DFT results

r2SCAN gives Ba₃Zn₂Si₂ (barium zinc silicide) (space group No. 12) an enthalpy of formation of -0.35 eV per atom.